1. trigonal GaSiO3 (#162): DFT-PBEsol C13 69.45 GPa, C33 208.4 GPa, C44 41.33 GPa, Poisson's ratio (Voigt–Reuss–Hill average) 0.287, longitudinal wave velocity of the polycrystalline aggregate 7.659 km/s, polycrystalline transverse sound velocity 4.186 km/s
2. MgTlAsCl6 (P312): DFT-PBEsol C13 15.21 GPa, C33 19.90 GPa, C44 8.79 GPa, Poisson's ratio (Voigt–Reuss–Hill average) 0.328, longitudinal wave velocity of the polycrystalline aggregate 3.039 km/s, polycrystalline transverse sound velocity 1.538 km/s
3. trigonal NaSnAs (#156): DFT-PBEsol C13 13.71 GPa, C33 39.03 GPa, C44 10.21 GPa, Poisson's ratio (Voigt–Reuss–Hill average) 0.263, longitudinal wave velocity of the polycrystalline aggregate 3.396 km/s, polycrystalline transverse sound velocity 1.925 km/s
4. rhombohedral SrAgZnGa (#160): hybrid DFT (HSE06) C13 18.61 GPa, C33 64.01 GPa, C44 11.76 GPa, Poisson's ratio (Voigt–Reuss–Hill average) 0.291, longitudinal wave velocity of the polycrystalline aggregate 3.511 km/s, polycrystalline transverse sound velocity 1.905 km/s
5. tetragonal Hf2ZrCu (#123): DFT-PBEsol C13 99.90 GPa, C33 159.2 GPa, C44 65.01 GPa, ħω_p (directional average) 3.497 eV, ħω_p,ab 3.838 eV, free-carrier plasma energy in the c direction 2.686 eV
6. Ge2Y2S5 (P-3m1): BEEF-vdW C13 12.68 GPa, C33 36.91 GPa, C44 5.59 GPa, Poisson's ratio (Voigt–Reuss–Hill average) 0.291
7. MgAs2 (I4122): DFT-PBEsol C13 31.27 GPa, C33 85.30 GPa, C44 22.47 GPa, Poisson's ratio (Voigt–Reuss–Hill average) 0.324
8. Cd2YAsO6 (R3): DFT-PBEsol C13 111.2 GPa, C33 174.7 GPa, C44 77.52 GPa, Poisson's ratio (Voigt–Reuss–Hill average) 0.304, longitudinal wave velocity of the polycrystalline aggregate 6.156 km/s, polycrystalline transverse sound velocity 3.268 km/s
9. rhombohedral Zr2CSb (#166): DFT-PBEsol C13 107.9 GPa, C33 212.6 GPa, C44 53.26 GPa, ħω_p (directional average) 5.199 eV, ħω_p,ab 5.901 eV, free-carrier plasma energy in the c direction 3.386 eV
10. Be3Zn3SeTe5 (P3m1): DFT-PBEsol C13 28.26 GPa, C33 126.3 GPa, C44 25.20 GPa, Poisson's ratio (Voigt–Reuss–Hill average) 0.269, longitudinal wave velocity of the polycrystalline aggregate 4.251 km/s, polycrystalline transverse sound velocity 2.389 km/s
11. hexagonal NbIrGe (#187): hybrid DFT (HSE06) C13 105.5 GPa, C33 453.9 GPa, C44 99.21 GPa, Poisson's ratio (Voigt–Reuss–Hill average) 0.310, longitudinal wave velocity of the polycrystalline aggregate 5.529 km/s, polycrystalline transverse sound velocity 2.899 km/s
12. hexagonal SrHOBr (#186): DFT-PBEsol C13 20.13 GPa, C33 62.51 GPa, C44 10.02 GPa, Poisson's ratio (Voigt–Reuss–Hill average) 0.323, longitudinal wave velocity of the polycrystalline aggregate 3.800 km/s, polycrystalline transverse sound velocity 1.942 km/s
13. trigonal In2Ga2S3Se (#156): rVV10 C13 13.24 GPa, C33 41.59 GPa, C44 8.23 GPa, Poisson's ratio (Voigt–Reuss–Hill average) 0.282
14. trigonal SnSc4Se7 (#164): DFT (LDA) C13 17.06 GPa, C33 52.54 GPa, C44 11.89 GPa, Poisson's ratio (Voigt–Reuss–Hill average) 0.269
15. Ba5Bi2OTe (P4/mmm): DFT-PBEsol C13 17.80 GPa, C33 60.60 GPa, C44 13.77 GPa, Poisson's ratio (Voigt–Reuss–Hill average) 0.266, longitudinal wave velocity of the polycrystalline aggregate 3.119 km/s, polycrystalline transverse sound velocity 1.762 km/s
16. tetragonal AgCd2GaSe4 (#121): DFT (r2SCAN) C13 48.16 GPa, C33 65.15 GPa, C44 23.36 GPa, Poisson's ratio (Voigt–Reuss–Hill average) 0.361, longitudinal wave velocity of the polycrystalline aggregate 3.728 km/s, polycrystalline transverse sound velocity 1.736 km/s
17. tetragonal Al4C2SSe (#82): DFT-PBEsol C13 86.92 GPa, C33 157.8 GPa, C44 90.41 GPa, Poisson's ratio (Voigt–Reuss–Hill average) 0.260, longitudinal wave velocity of the polycrystalline aggregate 7.838 km/s, polycrystalline transverse sound velocity 4.464 km/s
18. tetragonal NbRuCo2 (#123): DFT-PBEsol C13 198.8 GPa, C33 398.9 GPa, C44 185.0 GPa, Poisson's ratio (Voigt–Reuss–Hill average) 0.284, longitudinal wave velocity of the polycrystalline aggregate 6.628 km/s, polycrystalline transverse sound velocity 3.639 km/s
19. tetragonal B4CO4 (#82): HISS C13 149.2 GPa, C33 517.0 GPa, C44 310.8 GPa, Poisson's ratio (Voigt–Reuss–Hill average) 0.160, longitudinal wave velocity of the polycrystalline aggregate 13.54 km/s, polycrystalline transverse sound velocity 8.613 km/s
20. Be2Zn3STe4 (R3m): DFT-PBEsol C13 33.30 GPa, C33 118.4 GPa, C44 24.04 GPa, Poisson's ratio (Voigt–Reuss–Hill average) 0.317, longitudinal wave velocity of the polycrystalline aggregate 4.102 km/s, polycrystalline transverse sound velocity 2.125 km/s
21. K2AuF (R-3m): hybrid DFT (HSE06) C13 13.30 GPa, C33 36.57 GPa, C44 13.06 GPa, Poisson's ratio (Voigt–Reuss–Hill average) 0.295, longitudinal wave velocity of the polycrystalline aggregate 2.539 km/s, polycrystalline transverse sound velocity 1.369 km/s
22. rhombohedral NaGeP (#160): DFT-PBEsol C13 15.81 GPa, C33 66.11 GPa, C44 15.89 GPa, Poisson's ratio (Voigt–Reuss–Hill average) 0.234, longitudinal wave velocity of the polycrystalline aggregate 4.927 km/s, polycrystalline transverse sound velocity 2.903 km/s
23. tetragonal Hf2MoIn (#123): DFT-PBEsol C13 104.8 GPa, C33 156.5 GPa, C44 70.00 GPa, Poisson's ratio (Voigt–Reuss–Hill average) 0.307, longitudinal wave velocity of the polycrystalline aggregate 4.193 km/s, polycrystalline transverse sound velocity 2.211 km/s
24. tetragonal ordered Mg0.5Cd0.5O (#122): DFT (r2SCAN) C13 107.8 GPa, C33 126.7 GPa, C44 54.98 GPa, Poisson's ratio (Voigt–Reuss–Hill average) 0.375, longitudinal wave velocity of the polycrystalline aggregate 5.646 km/s, polycrystalline transverse sound velocity 2.524 km/s